Calculated properties

diamond (carbon), substitutional nickel dopant, charge +1, spin 1/2, about C2v symmetry, nucleus: C with 3 C at 1.47 to 1.52 Å and 1 Ni at 1.75 Å, 1.75 Å from the atom with the most spin, mean of 2 alike
functional: DD-PBE0 on HSE06 geometries
isotropic ¹³C hyperfine coupling constant: 36.1 MHz
axial component b of the carbon-13 hyperfine tensor (A∥ = a + 2b): 28.9 MHz
site spin magnetisation (Voronoi-cell integration): 0.226 electrons